DFT results

ordered ZrS2Br1.5Cl0.5 (P1) was studied in rev-vdW-DF2, where its hole effective mass (harmonic mean over directions) equals 1.789 m0.

ordered AlAs0.8Sb0.2 (R3m) was studied in SevenNet-0 (machine-learned potential), where its lowest zone-centre optic mode frequency (negative when imaginary) equals 41.04 cm-1.

HfZrGe2O8 (I-4m2) was studied in DSH, where its calculated E_gap equals 7.65 eV.

ordered Mg0.75Hg0.25Te (P-43m) (+3% strain applied along the [001] axis) was studied in PBEsol, where its volume equals 33.8 Å³ per atom.

Within PBEsol, Hf2O (P-3m1) (remark: without LO-TO splitting) is found to have a highest phonon wavenumber at q = 0 (without LO–TO splitting) of 421 cm-1.

When WSi2 (hexagonal, P6222) is measured, the band gap is 0.4 eV (film, thermal gap from intrinsic region above 800 K, metastable phase, sheet resistivity vs temperature). hexagonal WSi2 (P6422) was studied in HSE06, where its calculated E_gap equals 0.42 eV.

CuPdP (F-43m) was studied in PBEsol, where its θD from the mean sound velocity equals 333.9 K.

Within HSE06+D3(BJ), ordered In0.75Ga0.25Se0.75S0.25 (R3m) (sheared by +4.5% between the [1-100] and [0001] axes) is found to have a calculated direct gap Eg,dir of 1.229 eV, a strain energy Es of 1.819 meV per atom and a tangential stress of 0.438 GPa.